Calculated properties

wet-etch step in which aqueous HF₂⁻ breaks the Ge-H bond of SiGe (modeled as the cluster Ge(SiH₃)₃-H), microsolvated by 3 additional H2O, c(etchant) = 1 mol/L, direct path without an adduct by r2SCAN-D4/SMD//B3LYP-D4 (remark: this method missed its lab check; ωB97M-V's barriers for Ge and SiGe are far above those from measured etch rates) => Gibbs free energy barrier at 25 °C (largest rise from the reactants or any preceding minimum) 127.0 kJ mol⁻¹, log10 of the per-bond transition state theory rate in s⁻¹ at 25 °C in 1 M etchant -9.5
melt-quenched amorphous InGaZnO₄ (quench rate 270 K/ps), O atom (bonded to 2 In and 2 Zn at 1.90 to 2.28 Å) (the lower in coupling of 2 such), quenched sample no. 6, free of defects by LAK on r2SCAN geometries (remark: such values missed their lab check; a learned potential made the glass) => ¹⁷O NMR quadrupolar coupling parameter C_Q -3.66 MHz
reaction Mo(CH2CHCH2)Cp(CO)2* → Mo(CH2CHCH2)Cp(CO)* + CO* on Mo(110) precovered with 11.4 H per nm², 1.75 nm² surface supercell by RPBE//rev-vdW-DF2 (remark: no saddle, as the path falls straight to the products) => peak energy of the proposed reaction pathway with respect to the gaseous reactant -0.25 eV
pair of neutral Sc and Tl atoms in vacuum, lowest electronic state found, relative to the separated-atom limit by scalar-relativistic r2SCAN (remark: not checked against measurements; lacks spin-orbit coupling, which matters here) => potential energy of interaction with the atoms 1.6 Å apart 17.62 eV, potential energy of interaction with the atoms 1.8 Å apart 7.996 eV, potential energy of interaction with the atoms 2 Å apart 3.196 eV, potential energy of interaction with the atoms 2.2 Å apart 0.733 eV, potential energy of interaction with the atoms 2.4 Å apart -0.562 eV, potential energy of interaction with the atoms 2.6 Å apart -1.142 eV
gas-phase dissociation GaMe2I → GaMe2 + I by CCSD(T)//ωB97X-D3(BJ) (remark: not checked against measurements) => bond strength (BDE, 0 K) 3.42 eV
one copper atom incorporated at the ruthenium lattice site 2.2 Å below the ruthenium/silicon-terminated (110) surface of RuSi with the CsCl-type structure by rev-vdW-DF2 => Cu height above the topmost atoms of the clean surface -2.18 Å, deviation of the copper atom from the regular lattice position 0.03 Å, d_min(Cu–Si) 2.55 Å, d_min(Cu–Ru) 2.77 Å, Bader charge on Cu 0.01 e, max. host atom displacement 0.20 Å
third intermediate in the aqueous cleavage of the Zr-O bond of Zr(OH)3-OZr(OH)3 (a cluster model of ZrO2) by H3PO4, 3 further explicit waters, etchant at 1 mol/L, a path on which the metal first binds the new group; at this point: with the bond whole and a new group other than water on the metal by ωB97M-V/SMD//B3LYP-D4 => WBI of the Zr–O bond to the leaving group 0.51, intrinsic atomic orbital partial charge on the central zirconium atom 1.74 e, leaving O atom charge (IAO) -0.79 e
a-Ta₂O₅ with a surface OH coverage of 4.7 per nm², butylphosphonic acid adsorbed, 1.27 nm² surface unit cell by transition-state theory on HSE06-D3(BJ)//r2SCAN+rVV10 (remark: not checked against measurements; one patch of a glass that a learned potential made; the slab has a lower form) => E_a(molecular desorption, 250 °C) in the Arrhenius rate law 2.21 eV, base-10 logarithm of the rate constant for desorption of the intact molecule in s⁻¹ at 150 °C -5.3, base-10 logarithm of the rate constant for desorption of the intact molecule in s⁻¹ at 250 °C -0.3, base-10 logarithm of the rate constant for desorption of the intact molecule in s⁻¹ at 350 °C 3.1, base-10 logarithm of the rate constant for desorption of the intact molecule in s⁻¹ at 450 °C 5.6
pair of neutral Ca and Hg atoms in vacuum, lowest state identified, atoms colliding head-on, vs. initial relative kinetic energy by scalar-relativistic ωB97M-V (remark: not checked against measurements) => minimum internuclear distance at a collision energy of 1 eV 2.561 Å, minimum internuclear distance at a collision energy of 3 eV 2.216 Å, minimum internuclear distance at a collision energy of 10 eV 1.799 Å, minimum internuclear distance at a collision energy of 30 eV 1.455 Å, minimum internuclear distance at a collision energy of 100 eV 1.131 Å, minimum internuclear distance at a collision energy of 300 eV 0.875 Å
a-SiOCN containing 11 at.% H (Si₄₀O₄₀N₁₈C₁₀H₁₄ cell), reaction Si-N + H2 → Si-H + H-N of one molecule with one Si-N bond, one typical 1.71 Å Si–N bond, bonded neighbours: 1 O and 3 N for the target Si, 3 Si for the outgoing N, whose back-bonds lie at 117° and 135° to the bond by r2SCAN+rVV10 (remark: the glass is a bond-switching model; the attacked bond doesn't fully break; a higher saddle may lie on the way) => ΔE_ZPE at the TS (vs. free gas + empty glass) 0.17 eV
ZrN (zirconium nitride) (Fm3̄m), interstitial F (Fᵢ) diffusion, F₂ pressure of 1 bar, dilute limit assumed, compound phases excluded by PBEsol + harmonic transition-state theory on rescaled r2SCAN geometries and vibrations (remark: not checked against measurements) => log₁₀[Φ/(atoms m⁻¹ s⁻¹)] at 100 °C -11.8, log₁₀[Φ/(atoms m⁻¹ s⁻¹)] at 400 °C 1.4, log₁₀[Φ/(atoms m⁻¹ s⁻¹)] at 800 °C 7.6
V_Si near the Si₃N₄/Si(001) interface, 2.5 Å into Si from interface 2, 4-fold Si-coordinated site by HSE06 (remark: one site in one model; one charge is only metastable; includes a wider rearrangement of the stack; not converged with the cell's size; this method missed its lab check) => energy of the 0/-1 charge transition level above the valence-band maximum of silicon 1.14 eV, separation of the Si conduction-band bottom from the 0/-1 charge-state transition level, E_CBM − ε -0.01 eV, 0/-1 trap level above the valence band edge of amorphous Si₃N₄ 2.56 eV, E_CBM(a-Si₃N₄) − ε(0/-1) 1.89 eV
CHC adsorbed on Ru(0001) precovered with 5.9 N per nm², 1.02 nm² cell by r2SCAN+rVV10//rev-vdW-DF2 (remark: the same calculation in rev-vdW-DF2 missed its lab check on clean surfaces) => formation energy ΔE_f with respect to gaseous CH₄ and H₂ 2.92 eV, shift in adsorption energy vs. the clean surface (positive if weaker) 0.93 eV
Be-Ti co-doped wurtzite GaN with 16.7% Be and 16.7% Ti on the cation sites, zero pressure, one Ga₃₂Be₈Ti₈N₄₈ SQS, single-domain state by LDA (remark: the same calculation in r2SCAN+rVV10 missed its lab check) => d33 6.3 pm/V, d31 -2.4 pm/V, d15 -2.1 pm/V, d33,f (clamped film, along c) 4.46 pm/V
clean (001) surface of silicon with 2×1 periodicity, reaction C2H2(g) → C2H2* (addition to dangling bonds; one C atom bonds to each site) at the two atoms of one dimer (bare Si and bare Si), surface cell area 2.36 nm² by RPBE//r2SCAN+rVV10 (remark: r2SCAN+rVV10 missed its lab check on barriers; a barrierless path may exist) => transition-state energy relative to the adsorbed state 0.00 eV, transition-state energy relative to the separated reactants -0.17 eV, backward reaction barrier 2.18 eV
SiH2(NHtBu)2 adsorbed on bare α-Al2O3(0001), molecular adsorption, coverage 0.73 nm⁻² by rev-vdW-DF2//r2SCAN+rVV10 (remark: not checked against measurements; partly dissociated, with a bond stretched by over 18%; a bond of the surface opens) => ΔE_ads (negative means binding) -2.97 eV